{"formula": "reaction Al(N(CH3)2)2(hfac)* → Al(N(CH3)2)2* + hfac* on Al/Cu-terminated η2-CuAl(001) (axes b < c < a)", "case": "hfac: hexafluoroacetylacetonate", "xc": "harmonic transition-state theory on r²SCAN+rVV10//rev-vdW-DF2", "remark": "the same calculation in rev-vdW-DF2 missed its lab check on barriers; the barrier may be too low, as DFT didn't follow the whole path", "log10 of the forward rate constant in s⁻¹ at 200 °C": 2.3, "log10 of the forward rate constant in s⁻¹ at 300 °C": 4.1, "log10 of the forward rate constant in s⁻¹ at 400 °C": 5.4, "log10 of the reverse rate constant in s⁻¹ at 300 °C, per site at unit coverages": 6.8, "log10 of the reactive uptake coefficient per gas-surface collision at T = 300 °C": 0.0}
{"formula": "ceria (cerium(IV) oxide)", "sg": "Fm-3m, No. 225", "case": "Fe in an interstitial position", "xc": "r2SCAN meta-GGA", "remark": "this charge state isn't settled", "Bader charge of the Fe atom in charge state +6 [e]": 1.86, "Bader charge of the Fe atom in charge state +4 [e]": 1.67}
{"formula": "unsupported (110) slab of rutile TiO2 (space group P42/mnm) containing 6 cation layers", "case": "2×1 cell, bare, 2 Y and 1 V_O per 38 Å² cell with Y substituted for Ti, dopants in the outermost cation layer", "xc": "r²SCAN+rVV10", "remark": "this method missed its lab check; includes a lasting rearrangement of the host", "segregation energy relative to the middle of the film (negative = favorable) [eV per Y]": -0.524}
{"formula": "aqueous cleavage of the Si-H bond of SiH(CH3)2-H (a cluster model of hydrogen-rich SiC or SiCO) by water", "case": "pure water, 3 explicit water molecules added, direct reaction, no adduct formed", "xc": "ωB97M-V/SMD//B3LYP-D4", "remark": "this method missed its lab check", "gas-phase electronic contribution to the activation free energy at 25 °C [kJ/mol]": 144.5, "implicit solvation contribution to the free energy barrier at 25 °C [kJ/mol]": -30.7, "ΔZPE‡ at 25 °C [kJ/mol]": -7.4, "thermal enthalpy contribution to ΔG‡ at 25 °C [kJ/mol]": -3.8, "-TΔS term in the Gibbs free energy barrier at 25 °C [kJ/mol]": 46.9}
{"formula": "AlN (aluminium nitride)", "case": "complex formed by an O-on-N substitution and an O-on-N substitution, charge -1, spin 1/2, about C1 symmetry, nucleus: O with 3 Al at 1.79 to 1.85 Å, part of the defect, 3.8 Å from the atom with the most spin", "xc": "r²SCAN on HSE06 geometries", "remark": "this charge is never the stable one", "¹⁷O nuclear quadrupole coupling e²Qq/h [MHz]": 2.93, "spin-up minus spin-down electron count in the atom's Voronoi cell [electrons]": 0.002}
{"formula": "amorphous Ga-Zn mixed oxide with a molar Ga-to-Zn ratio of 2:1", "case": "O atom (bonded to 3 Ga; 3.01 Å from the defect) at an O vacancy (charge 0; the missing O was bonded to 2 Ga and 1 Zn; nearest metals Ga at 1.5 Å, Ga at 1.6 Å, Zn at 1.6 Å, Zn at 3.7 Å and Ga at 3.8 Å)", "xc": "r2SCAN meta-GGA", "remark": "such values missed their lab check; a learned potential made the glass", "C_Q(¹⁷O) [MHz]": 4.54, "quadrupolar asymmetry parameter ηQ": 0.78}
{"formula": "amorphous In-Zn mixed oxide with a molar In-to-Zn ratio of 1:1", "case": "In atom (bonded to 4 O; 3.82 Å from the defect) at an O vacancy holding one H (charge +1; as H on metal; the missing O was bonded to 3 In and 1 Zn; nearest metals Zn at 1.8 Å, In at 2.2 Å, In at 2.3 Å, In at 2.8 Å and In at 2.9 Å)", "xc": "LAK on r²SCAN geometries", "remark": "such values missed their lab check, which had only other elements; a learned potential made the glass", "quadrupole coupling constant C_Q of ¹¹⁵In [MHz]": 270}
{"formula": "CNH2 adsorbed on the ZrAl3(110) surface, D0₂₃ structure, Al-terminated", "xc": "rev-vdW-DF2", "net charge of the adsorbed species by Bader analysis [e]": -1.10, "adsorption-induced work function shift Δφ for a surface area of 1.47 nm² per adsorbate [eV]": -0.58, "highest harmonic wavenumber of the adsorbate [cm-1]": 3423}
{"formula": "cubic Cu (copper)", "sg": "Fm-3m, No. 225", "case": "(100) cleavage through a layer of substitutional Cr on Cu sites, Γ_Cr = 3.92 nm⁻² (1 per 4 primitive 2D cells), cell charge q = 0, cleaved between atomic planes spaced by 1.79 Å", "xc": "r2SCAN meta-GGA", "rigid decohesion energy at an opening of 0.25 Å [J/m2]": 0.250, "rigid decohesion energy at an opening of 0.45 Å [J/m2]": 0.656, "rigid decohesion energy at an opening of 0.58 Å [J/m2]": 0.953, "rigid decohesion energy at an opening of 0.65 Å [J/m2]": 1.115, "rigid decohesion energy at an opening of 0.9 Å [J/m2]": 1.663, "rigid decohesion energy at an opening of 1.4 Å [J/m2]": 2.490}
{"formula": "HfZrO4", "sg": "Pc", "case": "Ga on Hf's site next to a vacancy of O, polar orthorhombic phase, Hf and Zr in alternate (001) planes, charge 0, spin 1/2, on the O site with 2 Hf and 1 Zr at a mean 2.11 Å, about C1 symmetry, nucleus: O with 1 Hf at 2.03 Å and 2 Zr at 2.04 to 2.13 Å, 2.75 Å from the atom with the most spin", "xc": "r²SCAN on HSE06 geometries", "remark": "this charge is never the stable one", "¹⁷O nuclear quadrupole coupling e²Qq/h [MHz]": -1.13, "spin-up minus spin-down electron count in the atom's Voronoi cell [electrons]": 0.042}
{"formula": "amorphous GeSe", "case": "reaction Ge-Se + HCl → Ge-Cl + H-Se of one molecule with one Ge-Se bond, at one 2.48 Å bond picked for a low product, with the attacked Ge bonded to 2 Se and 2 Ge, and the leaving Se to 2 Ge at an angle of 86° to the bond", "xc": "r²SCAN+rVV10", "remark": "this method missed its lab check on reaction energies; a learned potential made the glass; other bonds change too; the molecule splits at another bond first", "energy of reaction from the separated gas molecule and glass, negative when energetically favored [eV]": -0.15}
{"formula": "Ga on As's site near the interface of Al2O3 on cation-terminated In0.5Ga0.5As(001)", "case": "0.7 Å into the In0.5Ga0.5As from interface 2, the lower cation-terminated (001) face of In0.5Ga0.5As against Al2O3, at a site bonded to 2 Ga + 2 In", "xc": "HISS", "remark": "one site in one model; includes a wider rearrangement of the stack; the defect moves or rebonds away from this site; not converged with the cell's size; its depth differs with its charge; the same calculation in HSE06 missed its lab check", "defect effective U parameter centered on charge state 0 [eV]": 0.68}
{"formula": "a-InGaZnO (In:Ga:Zn = 1:4:1)", "case": "O atom (bonded to 1 In and 2 Ga; 3.78 Å from the defect) at an O vacancy (charge 0; the missing O was bonded to 3 Ga; nearest metals Ga at 1.5 Å, Ga at 1.6 Å, Ga at 2.6 Å, Ga at 3.5 Å and Zn at 3.5 Å)", "xc": "HSE06 on r²SCAN geometries", "remark": "such values missed their lab check; a learned potential made the glass", "C_Q(¹⁷O) [MHz]": 5.32}
{"formula": "3C-carborundum", "sg": "F-43m, No. 216", "case": "B-on-C substitution, spin state with total moment 2 μB for defect charge +1 and 1 μB for defect charge 0", "xc": "r2SCAN meta-GGA", "remark": "one charge would lose its carrier to a band; such values missed their lab check", "effective mode energy in charge state +1, one-dimensional +1/0 configuration coordinate [meV]": 38, "reorganization energy in charge state 0, from the optimized geometry of charge state +1 [eV]": 0.23, "Huang–Rhys factor in charge state 0, starting from the geometry of charge state +1": 3.4, "effective mode energy in charge state 0, one-dimensional +1/0 configuration coordinate [meV]": 55, "PL FWHM (0 K, electron capture, initial charge +1) [eV]": 0.29}
{"formula": "OH-terminated Si(111) (one OH per surface Si atom)", "case": "band of the Si-O stretch of OH bonded to Si (the higher in wavenumber of 2 such; one mode per cell) at the reacting site before the step O-H* + HfCl4 → O-HfCl3* + HCl, supercell cross-section 1.2 nm²", "xc": "r²SCAN+rVV10", "remark": "not checked against measurements; an idealized termination", "infrared intensity per cell for polarization perpendicular to the surface [km/mol]": 320}
{"formula": "hydroxylated (010) surface of β-Ga2O3 with OH densities of 5.8 nm⁻² (terminal) and 5.8 nm⁻² (bridging)", "case": "surface O atom (bonded to H and Ga, and to Ga of the adsorbate; donating an H bond to O; 0.5 Å below the adsorbate-free surface's top heavy atom; one of 2 alike) beside the adsorbed product of the step O-H* + O-GaEt2* → (O)2GaEt* + C2H6 (earlier: GaEt3 binds at O-H and loses Et as C2H6), coverage 0.73 × 10¹⁴ cm⁻²", "xc": "r²SCAN+rVV10", "remark": "the product may have lower forms", "bonded O–H distance [angstrom]": 0.97, "bonded O–Ga distance [angstrom]": 1.90, "surface–adsorbate O–Ga bond length [angstrom]": 2.02, "d(H···O) of the donated H-bond [angstrom]": 1.94}
{"formula": "amorphous Ga-Zn mixed oxide with a molar Ga-to-Zn ratio of 1:1", "case": "Zn atom (bonded to 4 O; 3.22 Å from the defect) at an O vacancy with one H 3.9 Å away (charge -1; as H on metal; the missing O was bonded to 3 Ga; the metals nearest to the vacant site are Ga at 1.3 Å, Ga at 1.5 Å, Zn at 1.8 Å, Zn at 3.2 Å and Zn at 3.3 Å)", "xc": "HSE06 on r²SCAN geometries", "remark": "such values missed their lab check; a learned potential made the glass; metals trap two of the electrons", "⁶⁷Zn C_Q [MHz]": -13.5}
{"formula": "Rh/o-Hf0.5Zr0.5O2/Rh stack in short circuit ((001)-oriented Pca2_1 film, (110)-oriented metal)", "case": "8 cation layers thick, ordered alloy, fcc Rh strained to match the film, abrupt interfaces, single domain, polarization relative to cubic fluorite", "xc": "TASK on r²SCAN+rVV10 geometries", "remark": "the same calculation in r2SCAN+rVV10 missed its lab check; includes any change in the interface's bonding", "electron barrier with polarization pointing away from the electrode minus that with it pointing toward the electrode [eV]": -0.43}
{"formula": "NbC", "sg": "Fm-3m", "case": "Ta on Nb's site", "xc": "r2SCAN meta-GGA", "remark": "not checked against measurements", "dissolution energy of Ta with elemental bulk Ta and Nb as reference states [eV]": -0.13}
{"formula": "pristine monoclinic HfO2(-111)", "case": "F atom (bonded to Hf of the surface) of reacted TaF5 (split into F4Ta (on Hf and O) and F (on Hf)), coverage 0.76 × 10¹⁴ cm⁻²", "xc": "PBEsol ΔSCF on r²SCAN+rVV10 geometries", "remark": "not checked against measurements; other products may be lower", "F 1s core-electron binding-energy shift relative to molecular TaF5 in the gas phase, F bound to Ta, mean over 5 atoms [eV]": -3.86}
{"formula": "V_Ge near the SiO2/Si0.75Ge0.25(110) interface with Si0.75Ge0.25 coherently strained to Si", "case": "6.8 Å into Si0.75Ge0.25 from interface 1, 1 Ge/3 Si-bonded site, EF at VBM(Si0.75Ge0.25), Ge reservoir", "xc": "HISS", "remark": "one site in one model; not checked against measurements", "ΔHf (q = -2) [eV]": 5.80}
{"formula": "melt-quenched amorphous InGaZnO4 (quench rate 3 K/ps)", "case": "O atom (neighbours Ga at 1.85 Å (which has 4 O), Ga at 1.88 Å (4 O), Ga at 1.89 Å (4 O)), defect-free quenched configuration #5, spectral broadening 1 eV, measured ZnO peak used as the energy calibration standard", "xc": "r²SCAN with a full core hole", "remark": "not checked against measurements; a learned potential made the glass", "O K-edge XAS peak cross-section (1st of 2 peaks) [Mb]": 1.01, "O K-edge XAS peak cross-section (peak 2 of 2) [Mb]": 1.22}
{"formula": "β-Si3N4 (0001) surface without adsorbates", "case": "surface Si atom (bonded to 3 N, and to N of the adsorbate; 0.2 Å below the adsorbate-free surface's top heavy atom; one of 2 alike) beside reacted SiH2(NHtBu)2 (split into C8H19N2Si (on N and Si), H (on Si) and 2 × H (on N)), coverage 0.67 × 10¹⁴ cm⁻²", "xc": "PBEsol ΔSCF on r²SCAN+rVV10 geometries", "remark": "its lab check passed, but had no case like this; the surface is metastable, as it has a lower form; other products may be lower", "Si 2p3/2 binding energy (referenced to the vacuum level of the adsorbate-free surface, calibrated to one measured line) [eV]": 107.02, "Si 2p3/2 relative binding energy (substrate line set to zero) [eV]": 0.29}
{"formula": "bare α-Al2O3(1-102)", "case": "etch step *AlF + HF(g) → *AlF-F + H (on 1 O), where F is shared with Al (HF splitting its H-F bond; once the site has reacted with 1 HF), 1.22 nm² cell", "xc": "r²SCAN+rVV10", "remark": "not checked against measurements", "E_rxn (product minus isolated reactants) [eV]": -1.18}